{"formula": "Ba4PTe2I", "sg": "I4/mmm", "xc": "PET-OMAD-S (machine-learned potential)", "shear modulus (Hill average) [GPa]": 14.92, "Young's modulus (Hill average) [GPa]": 37.89, "elastic constant C11 [GPa]": 71.75, "elastic constant C12 [GPa]": 6.69, "elastic constant C13 [GPa]": 9.09, "elastic constant C33 [GPa]": 55.17}
{"formula": "Cd4SbAsI2", "sg": "I-4", "xc": "PET-MAD-S 1.6 (machine-learned potential)", "shear modulus (Hill average) [GPa]": 8.20, "Young's modulus (Hill average) [GPa]": 22.39, "highest zone-centre vibration of the computed cell [cm⁻¹]": 233.3, "energy of mixing from Cd2AsI and Cd2SbI in the I-42d structure [meV/atom]": 3.016, "Poisson's ratio (Hill average)": 0.364, "longitudinal speed of sound in a polycrystal [km/s]": 2.724}
{"formula": "Zr₂MnFeRu₄", "sg": "I4/mmm", "xc": "PET-OMat-S (machine-learned potential)", "shear modulus (Hill average) [GPa]": 85.02, "Young's modulus (Hill average) [GPa]": 222.2, "elastic constant C11 [GPa]": 299.5, "elastic constant C12 [GPa]": 143.5, "elastic constant C13 [GPa]": 140.1, "elastic constant C33 [GPa]": 279.6}
{"formula": "RbCuZnSe2", "sg": "Cmme", "xc": "PET-MAD-S 1.6 (machine-learned potential)", "shear modulus (Hill average) [GPa]": 8.64, "Young's modulus (Hill average) [GPa]": 22.99, "highest zone-centre vibration of the computed cell [cm⁻¹]": 304.1, "Poisson's ratio (Hill average)": 0.330, "longitudinal speed of sound in a polycrystal [km/s]": 2.674, "transverse speed of sound in a polycrystal [km/s]": 1.346}
{"formula": "CaB2SiS6", "sg": "P1", "xc": "PBEsol", "shear modulus (Hill average) [GPa]": 26.95, "Young's modulus (Hill average) [GPa]": 67.53, "Poisson's ratio (Hill average)": 0.253, "longitudinal speed of sound in a polycrystal [km/s]": 5.547, "transverse speed of sound in a polycrystal [km/s]": 3.191}
{"formula": "Cs₂CaMgBi₂", "sg": "P-4m2", "xc": "PET-MAD-S 1.6 (machine-learned potential)", "shear modulus (Hill average) [GPa]": 10.65, "Young's modulus (Hill average) [GPa]": 26.10, "elastic constant C11 [GPa]": 35.47, "elastic constant C12 [GPa]": 5.55, "elastic constant C13 [GPa]": 9.32, "elastic constant C33 [GPa]": 24.00}
{"formula": "SrMgGa₃", "sg": "I-4m2", "xc": "SevenNet-0 (machine-learned potential)", "shear modulus (Hill average) [GPa]": 10.77, "Young's modulus (Hill average) [GPa]": 29.63, "elastic constant C11 [GPa]": 52.01, "elastic constant C12 [GPa]": 29.06, "elastic constant C13 [GPa]": 32.79, "elastic constant C33 [GPa]": 65.70}
{"formula": "V₄CN", "sg": "P-3m1", "xc": "SevenNet-l3i5 (machine-learned potential)", "shear modulus (Hill average) [GPa]": 65.22, "Young's modulus (Hill average) [GPa]": 177.4, "elastic constant C11 [GPa]": 305.4, "elastic constant C12 [GPa]": 116.8, "elastic constant C13 [GPa]": 181.8, "elastic constant C33 [GPa]": 370.2}